First-principles data

Ag₇Al₃(110) [Pmm2], 4.7 Å film
functional: r2SCAN
remark: doubtful
density of states within about 0.2 eV of the Fermi level: 0.304 states/eV per atom

Ti2Al, (010) film, about 9 Å thick, with In for the outermost Al
functional: LDA
density of states within about 0.2 eV of the Fermi level: 1.285 states/eV per atom
largest spin moment on one atom: 0.000 μB

CaAu₃Zn₃, film with its surfaces parallel to the (0001) planes, about 10 Å thick (on the ordered crystal's own axes), with Sr for the outermost Ca
functional: PBEsol
density of states within about 0.2 eV of the Fermi level: 0.358 states/eV per atom

Sr₂Pd₂Ga [Immm]
functional: rMGGAC
density of states within about 0.2 eV of the Fermi level: 0.490 states/eV per atom